DFT results

compound  space group  case  functional  remark  result
BaMg$_{2}$AgSi(100) surface  I4mm, #107  9.1 Å thick film  DFT (PBEsol)  -  density of states within about 0.2 eV of the Fermi energy 0.492 states/eV per atom
Ni$_{4}$Si(110) surface  I4/m, #87  11.5 Å thick film  r2SCAN+rVV10  doubtful: the average over energy may be far from the value at the Fermi level itself, and can even change the other way  density of states within about 0.2 eV of the Fermi energy 1.301 states/eV per atom
ReAl$_{12}$(001) surface  Im$\bar{3}$, #204  11.2 Å thick film  HSE12s  -  density of states within about 0.2 eV of the Fermi energy 0.297 states/eV per atom
CaPtAs(11$\bar{2}$0) surface  P$\bar{6}$m2, #187  6.3 Å thick film  r2SCAN meta-GGA  -  density of states within about 0.2 eV of the Fermi energy 0.730 states/eV per atom
RuCoNiAl  -  thin (100)-oriented layer, approximately 7 Å thick, with Ir on the outermost Al sites  HSE06 hybrid DFT  -  density of states within about 0.2 eV of the Fermi energy 0.317 states/eV per atom; spin polarization ratio near the Fermi energy -10.99 %; maximum local spin moment 2.208 Bohr magnetons
IrRhNi$_{2}$Al$_{4}$  -  thin (11$\bar{2}$0)-oriented layer, approx. thickness: 8 Å, orientation: {110} (parent cubic basis), substitution: Co for outermost Al  N12  -  density of states within about 0.2 eV of the Fermi energy 1.255 states/eV per atom; spin polarization ratio near the Fermi energy -67.43 %; maximum local spin moment 1.620 Bohr magnetons
IrRh2In4  R-3m  -  HSE06 hybrid DFT  -  density of states within about 0.2 eV of the Fermi energy 0.412 states/eV per atom
BaCu$_{2}$Al(11$\bar{2}$0) surface  R$\bar{3}$m, #166  12.8 Å thick film  WC  doubtful  density of states within about 0.2 eV of the Fermi energy 0.770 states/eV per atom
ZrZn$_{2}$Sb(100) surface  I$\bar{4}$m2, #119  7.9 Å thick film  DFT (PBEsol)  -  density of states within about 0.2 eV of the Fermi energy 0.569 states/eV per atom
Sc4Ge2O  I4/mmm  -  vdW-DF3-opt1  -  density of states within about 0.2 eV of the Fermi energy 1.070 states/eV per atom
Pd$_{3}$Ni(0001) surface  P6$_{3}$/mmc, #194  4.4 Å thick film  PBEsol+SOC  -  density of states within about 0.2 eV of the Fermi energy 1.784 states/eV per atom; maximum local spin moment 1.002 Bohr magnetons; maximum magnitude of the site-projected orbital moment 0.113 Bohr magnetons
Zr$_{2}$Sn(001) surface  Pnma, #62  18.2 Å thick film  r2SCAN meta-GGA  -  density of states within about 0.2 eV of the Fermi energy 0.858 states/eV per atom
HfB2  -  (10-11) film, about 15 Å thick  r2SCAN meta-GGA  -  density of states within about 0.2 eV of the Fermi energy 0.168 states/eV per atom
La$_{2}$RhPtP$_{2}$(11$\bar{2}$0) surface  P$\bar{6}$m2, #187  4.1 Å thick film  HSE06 hybrid DFT  -  density of states within about 0.2 eV of the Fermi energy 0.439 states/eV per atom
Cu2Sn3  R-3c  (0001) surface, 7.9 Å film  DFT (PBEsol)  doubtful  density of states within about 0.2 eV of the Fermi energy 0.625 states/eV per atom
Y$_{3}$AsS$_{2}$(11$\bar{2}$0) surface  P$\bar{3}$m1, #164  9.8 Å thick film  DFT (PBEsol)  -  density of states within about 0.2 eV of the Fermi energy 0.521 states/eV per atom
vanadium tetraphosphide(001) surface  C2/m, #12  14.6 Å thick film  r2SCAN+rVV10  -  density of states within about 0.2 eV of the Fermi energy 0.308 states/eV per atom
Zr$_{2}$MoSi$_{6}$(001) surface  C222, #21  20.0 Å thick film  HISS+SOC  -  density of states within about 0.2 eV of the Fermi energy 0.264 states/eV per atom
MgMnPd6  I4mm  (100) surface, 3.9 Å film  r2SCAN meta-GGA  -  density of states within about 0.2 eV of the Fermi energy 0.590 states/eV per atom; spin polarization ratio near the Fermi energy 0.47 %; maximum local spin moment 4.224 Bohr magnetons
SrMgLaIn(110) surface  F$\bar{4}$3m, #216  11.2 Å thick film  HSE03  -  density of states within about 0.2 eV of the Fermi energy 0.753 states/eV per atom
BaMgCu$_{2}$(11$\bar{2}$0) surface  R$\bar{3}$m, #166  4.5 Å thick film  r2SCAN+SOC  doubtful  density of states within about 0.2 eV of the Fermi energy 0.372 states/eV per atom
Au3In2Sn  P21/m  (010) surface, 5.8 Å film  DFT (PBEsol)  -  density of states within about 0.2 eV of the Fermi energy 0.377 states/eV per atom
AuCu  Pm$\bar{3}$m, #221  -  DFT (PBEsol)  -  density of states within about 0.2 eV of the Fermi energy 0.301 states/eV per atom; Fermi velocity averaged over the Fermi surface 10.91 10⁵ m/s
InPd$_{4}$Sb$_{3}$  -  thin (010)-oriented layer, ≈11-Å-thick layer with the outermost Sb substituted by As, indices in the ordered crystal's lattice basis  HISS+SOC  -  density of states within about 0.2 eV of the Fermi energy 0.377 states/eV per atom